HSE06 predicts that an O vacancy near the interface of amorphous Al2O3 on amorphous SiO2 (5.9 Å into the amorphous SiO2 from interface 1, at a site bonded to 2 Si) (remark: one site in one model; one charge is only metastable; not converged with the cell's size; this method missed its lab check) has an E(-1/-2) − E<sub>V</sub>, with E<sub>V</sub> of amorphous SiO<sub>2</sub> of 6.60 eV and an E<sub>CBM</sub>(a-SiO<sub>2</sub>) − ε(-1/-2) of 0.88 eV. HSE06 predicts that O interstitial near the amorphous HfO<sub>2</sub>/amorphous SiO<sub>2</sub> interface (2.2 Å into the amorphous SiO2 from interface 2, bonded to 1 O + 1 Si at charge 0, bonded to 1 Hf + 1 Si at charge -2) (remark: one site in one model; a metastable level; includes a wider rearrangement of the stack; the defect moves or rebonds away from this site; not converged with the cell's size; this method missed its lab check) has an E(-1/-2) − E<sub>V</sub>, with E<sub>V</sub> of amorphous SiO<sub>2</sub> of 1.58 eV and an E<sub>CBM</sub>(a-SiO<sub>2</sub>) − ε(-1/-2) of 5.89 eV. HSE06 gives an O vacancy near the interface of SiO2 on Si(001) under 1.5% biaxial tension (2.7 Å deep in the a-SiO<sub>2</sub> layer measured from interface 1, bonded to 2 Si) (remark: one site in one model; one charge is only metastable; not converged with the cell's size; this method missed its lab check) an E(+2/0) − E<sub>V</sub>, with E<sub>V</sub> of amorphous SiO<sub>2</sub> of 2.10 eV and an E<sub>CBM</sub>(a-SiO<sub>2</sub>) − ε(+2/0) of 5.37 eV. HSE06 gives a single oxygen vacancy near the interface between (100)-oriented orthorhombic Hf<sub>0.5</sub>Zr<sub>0.5</sub>O<sub>2</sub> and the amorphous SiO<sub>2</sub> beneath it (3.0 Å deep in the a-SiO<sub>2</sub> layer measured from interface 1, bonded to 2 Si) (remark: one site in one model; a metastable level; this method missed its lab check) an E(+1/0) − E<sub>V</sub>, with E<sub>V</sub> of amorphous SiO<sub>2</sub> of 2.38 eV and an E<sub>CBM</sub>(a-SiO<sub>2</sub>) − ε(+1/0) of 5.09 eV. HSE06 gives substitutional C on the Si site near the SiO<sub>2</sub>/4H-SiC(1-100) interface (1.1 Å into the 4H-SiC from interface 1, at a site bonded to 3 C + 1 O) (remark: one site in one model; one charge is only metastable; this method missed its lab check) an E(0/-1) − E<sub>V</sub>, with E<sub>V</sub> of amorphous SiO<sub>2</sub> of 5.82 eV, an E<sub>CBM</sub>(a-SiO<sub>2</sub>) − ε(0/-1) of 1.65 eV, a 0/-2 trap level above the valence band edge of 4H-SiC of 3.51 eV, an E<sub>C</sub> − E(0/-2) for 4H-SiC of -0.37 eV, an E(0/-2) − E<sub>V</sub>, with E<sub>V</sub> of amorphous SiO<sub>2</sub> of 5.66 eV and an E<sub>CBM</sub>(a-SiO<sub>2</sub>) − ε(0/-2) of 1.82 eV. HSE06 predicts that a Si dangling bond (backed by three N) near the interface of SiO2 on Si3N4 (model 2) (depth in a-Si<sub>3</sub>N<sub>4</sub> = 2.4 Å, relative to interface 2) (remark: one site in one model; this method missed its lab check) has an E(0/-1) − E<sub>V</sub>, with E<sub>V</sub> of amorphous SiO<sub>2</sub> of 5.17 eV and an E<sub>CBM</sub>(a-SiO<sub>2</sub>) − ε(0/-1) of 2.30 eV. HSE06 predicts that H_i near the SiO<sub>2</sub>/Si<sub>0.75</sub>Ge<sub>0.25</sub>(110) interface, Si<sub>0.75</sub>Ge<sub>0.25</sub> coherently strained to Si (amorphous SiO<sub>2</sub> layer, 5.2 Å away from interface 2, bonded to 1 oxygen when the charge is +1 and to 1 silicon when it is -1) (remark: one site in one model; one charge is only metastable; this method missed its lab check) has an E(+1/-1) − E<sub>V</sub>, with E<sub>V</sub> of amorphous SiO<sub>2</sub> of 4.80 eV and an E<sub>CBM</sub>(a-SiO<sub>2</sub>) − ε(+1/-1) of 2.67 eV. HSE06 gives an O vacancy near the interface of monoclinic ZrO2(001) on amorphous SiO2 (5.9 Å into the monoclinic ZrO2 from interface 1, at a site bonded to 3 Zr) (remark: one site in one model; this method missed its lab check) an E(+1/0) − E<sub>V</sub>, with E<sub>V</sub> of amorphous SiO<sub>2</sub> of 4.62 eV, an E<sub>CBM</sub>(a-SiO<sub>2</sub>) − ε(+1/0) of 2.86 eV, a thermodynamic transition level ε(0/-1) referenced to the valence band maximum of monoclinic ZrO<sub>2</sub> of 5.04 eV, a (0/-1) CTL below the CBM of m-ZrO<sub>2</sub> of 0.16 eV, an E(0/-1) − E<sub>V</sub>, with E<sub>V</sub> of amorphous SiO<sub>2</sub> of 5.60 eV and an E<sub>CBM</sub>(a-SiO<sub>2</sub>) − ε(0/-1) of 1.87 eV. HSE06 predicts that near-interface V_O, SiO<sub>2</sub> on the polar faces of GaN (5.9 Å into amorphous SiO<sub>2</sub> from interface 2 (N face, (000-1), of GaN), site bonded to 2 Si) (remark: one site in one model; a metastable level; includes a wider rearrangement of the stack; not converged with the cell's size; this method missed its lab check) has an E(+1/0) − E<sub>V</sub>, with E<sub>V</sub> of amorphous SiO<sub>2</sub> of 2.84 eV and an E<sub>CBM</sub>(a-SiO<sub>2</sub>) − ε(+1/0) of 4.63 eV.